Computed values

| Formula | Case | Functional | Remark | C-13 isotropic hyperfine constant (A_iso) on the maximum-spin atom, charge state -2 [MHz] |
|---|---|---|---|---|
| C vacancy with N in place of Si beside it near the interface of SiO2 on the polar faces of 4H-SiC | distance from interface 1 3.8 Å, within 4H-SiC, (0001) Si-face in contact with SiO2 | HSE06 hybrid DFT | one site in one model; the defect moves or rebonds away from this site; this method missed its lab check | 117.0 |